| formula | symmetry | system | functional | remark | result |
|---|---|---|---|---|---|
| BN | F-43m | Au on B's site, with the pure elements as reservoirs | HSE06 hybrid DFT | not converged with the cell's size; not checked against measurements | formation energy at the VBM for charge state -2 21.25 eV |
| InAl3As4 | P-43m | Ge on Al's site, an ordered alloy, in the growth that favours it most, with chemical potentials relative to the elements of 0 eV for Ge and -1.13 eV for Al | r2SCAN with HSE06 band edges | not checked against measurements | formation energy at the VBM for charge state +1 -0.59 eV; formation energy at the VBM for charge state -1 3.02 eV |
| rhombohedral Bi₂Se₃ | - | zirconium-for-bismuth substitution (ZrBi), at the chemical-potential limit giving the lowest formation energy, Δμ(Zr) = -3.26 eV, Δμ(Bi) = 0 eV (elemental references) | r2SCAN+rVV10 with HSE06 band edges | not checked against measurements | formation energy at the VBM for charge state +1 -0.34 eV; energy of defect formation with the Fermi level at the gap centre 0.07 eV |
| ordered Ga₀.₂₅Al₀.₇₅P | P-43m | palladium-for-aluminum substitution (PdAl), chemically ordered alloy, growth conditions giving the lowest formation energy, Δμ(Pd) = -0.74 eV, Δμ(Al) = -1.12 eV with respect to elemental Pd and Al | r2SCAN with HSE06 band edges | the defect may not keep this charge in a larger cell; not checked against measurements | formation energy at the VBM for charge state +3 2.33 eV |